Simulation summary

crystal; symmetry; case; theory; remark; result
free-standing wz-AlN(10-10) (bulk space group P6_3mc, thickness of 6 cation layers); -; 2×1 slab, coverage of 2 HCl per 31 Å² on each face; PBEsol on r²SCAN+rVV10 geometries; "not checked against measurements; sensitive to the arrangement of H"; unsigned vacuum potential jump ΔV_vac between opposite faces 0.00 eV
a-In–Ga–Zn–O with cation ratio In:Ga:Zn = 3:2:1; -; O atom (bonded to 1 In, 2 Ga and 1 Zn at 1.88 to 2.42 Å), defect-free, melt-quenched sample 1; r²SCAN with semicore states; "such values missed their lab check; a learned potential made the glass"; NQCC C_Q for ¹⁷O 4.62 MHz
Mo(NH)F4 on Mo/N-terminated β-Mo2N(001); -; -; rev-vdW-DF2; -; "shortest Mo_ads–Mo_surf distance 2.82 Å; minimum bond length from adsorbed-species fluorine to surface molybdenum 2.07 Å; minimum bond length from adsorbed-species nitrogen to surface molybdenum 2.03 Å; longest Mo–F bond in the adsorbed species 2.13 Å; r(Mo–N) within the adsorbate 1.85 Å; r(N–H) within the adsorbate 1.03 Å"
the reaction NH2* + O* → NH* + OH* on Ru(0001); -; -; RPBE//rev-vdW-DF2; -; activation energy relative to the separately adsorbed reactants 1.40 eV
PbZrO3; Pbam; Ca on Pb's site, on the 4h site with 8 O neighbours at a mean 2.73 Å, with the pure elements as reservoirs; rev-vdW-DF2 with HSE06 band edges; not checked against measurements; "formation energy for EF in the middle of the band gap -3.95 eV; equilibrium charge state for a mid-gap Fermi level 0.00 e"
alpha-quartz SiO2; -; Ag at an interstitial site (Ag_i), total magnetization (μB): 1 for q = 0, 0 for q = -1, metastable minimum for q = 0; HISS; "one charge is never the lowest (negative U); such values missed their lab check"; "FWHM at 0 K of the luminescence from electron capture by a centre of charge 0 0.65 eV; photoluminescence linewidth at 0 K for recombination of a valence-band hole with the defect in charge state -1 0.61 eV"
dissociation of [BiF(H2O)7]²⁺ into [BiF(OH)(H2O)3]⁺, H⁺ and 3 H2O in water; -; -; ωB97M-V/SMD//B3LYP-D4 with no outer waters and a literature proton hydration energy; "this method missed its lab check; the method's mean absolute error on like measurements is 4.1 log units"; "−log₁₀ Ka (T = 25 °C) -3.1; ΔG° of reaction at 25 °C -17.9 kJ/mol"
V_O–S complex near the a-SiO2/a-InGaZnO4 interface; -; 0.8 Å into the a-InGaZnO4 from interface 1; HSE06 hybrid DFT; "one site in one model; a lower structure may be missing; not checked against measurements"; "energy gain on capture of a free S atom (positive if bound) without change of the charge state +2 2.12 eV; E_bind of S (isolated-atom reference, positive = stable against loss of the atom), EF at the amorphous InGaZnO4 CBM 3.76 eV"
ZnGaInO4; P2/m; P atom occupying an O lattice site (PO), cations ordered, O site, first shell of 2 Ga + 2 Zn with mean distance 2.03 Å, m_tot = 1 μB at q = 0 and 0 μB at q = -1, metastable (not lowest-energy) state at q = -1; HSE06 hybrid DFT; "one charge is never the lowest (negative U); such energies were too low in their lab check"; "E_opt (vertical), electron photoionization to the conduction band from charge -1 1.49 eV; vertical emission energy for recombination of a valence band hole with the defect in charge state -1 1.53 eV"
slab model of the orthorhombic Pca21 HfO2 (101) surface (free-standing, 8 cation layers); -; polar axis: c, cell area: 36 Å², positive face: N replaces O, negative face: H⁺ added, 1 of each per cell; r²SCAN on r²SCAN+rVV10 geometries; "not checked against measurements; sensitive to the arrangement of H"; difference in vacuum energy level, positively poled face minus negatively poled face 0.75 eV
interstitial H in amorphous In-Zn-O with an In/Zn atomic ratio of 2/1; -; H in a hydroxyl, charge state q = +1, hydroxyl O attached to Zn at 1.98 Å and to In at 2.10 Å, next O 1.75 Å from this H; r2SCAN meta-GGA; "a learned potential made the glass; this method's wavenumbers just missed their lab check"; "harmonic ν(O-H) 3108 cm^-1; r(O–H) 0.996 Å; net atomic charge of H from Bader analysis 0.63 e"
SiO2/Si(110); -; "Si atom (bonded to 4 Si at 2.33 to 2.38 Å; 3.8 Å from the defect's centre; 8.5 Å into the Si from the interface) at a Si vacancy (charge -1; spin moment 1 μB; 6.7 Å into the Si from the interface) in a stack"; HSE06 hybrid DFT; one small model of the interface; ground-state IAO charge of Si -0.02 e
two-atom system of uncharged Li and Ba in free space; -; lowest electronic state found, classical scattering, repulsive part of the potential, vs. center-of-mass energy; scalar-relativistic CCSD(T); not checked against measurements; momentum-transfer cross section at 100 eV 2.55 Å²
clean Si(001)-2×1; -; band of the umbrella of SnH3 bonded to Si (one mode per cell) at the reacting site after the step SnH4(g) → SnH3* + H* (at the two atoms of one dimer (bare Si and bare Si)), 2.4 nm² cell; rev-vdW-DF2; the product may have lower forms; harmonic vibrational wavenumber ν̃ 619 cm^-1
interstitial H in amorphous In-Ga-Zn oxide (In:Ga:Zn = 1:1:4); -; mean over sites; r²SCAN + transition-state theory; "a learned potential made the glass; not checked against measurements"; "log10 of the proton hop rate (s⁻¹) to another O, lowest-barrier hop, charge state +1, 100 °C 6.2; log10 of the proton hop rate (s⁻¹) to another O, lowest-barrier hop, charge state +1, 250 °C 8.2; log10 of the proton hop rate (s⁻¹) to another O, lowest-barrier hop, charge state +1, 400 °C 9.3"
the aqueous cleavage of the Si-Si bond of Si(SiH3)2(OH)-SiH3 (a cluster model of silicon) by HF; -; 4 further explicit waters, etchant at 1 mol/L, associative path; LC-ωPBE-D3(BJ)/SMD//B3LYP-D4; this method missed its lab check; "Gibbs free energy of the reactant complex relative to the separated reactants at 25 °C 25.1 kJ/mol; ΔG‡(TS1) vs. separated reactants (Si–F formation, 25 °C) 72.7 kJ/mol; Gibbs free energy at 25 °C of adduct intermediate Int1 referenced to the infinitely separated reactants 62.6 kJ/mol; G_rel of the second TS (Si–Si bond rupture, 25 °C, zero at the isolated reactants) 109.8 kJ/mol; Gibbs free energy of the second intermediate (bond cleaved, new group on the central atom) relative to the separated reactants at 25 °C 99.2 kJ/mol; Gibbs free energy change at 25 °C from the isolated reactants to the third transition state (transfer of hydrogen) 98.5 kJ/mol"